Within ωB97M-V//r²SCAN+rVV10, the reaction PH3(g) + Cl* → PH2* + HCl(g) (exchange with a surface group; the two bonds swap partners) at a surface Si atom that is rebonded to a step on Cl/Si(001)-(2×1) with rebonded SB-type steps (A = 4.73 nm² per surface cell) (remark: not checked against measurements) is found to have a reactant adsorption energy (negative if bound) of -0.39 eV, a reaction energy with both reactants and products at infinite separation of 0.48 eV and a reaction energy from separated reactants to adsorbed products, before desorption of 0.56 eV.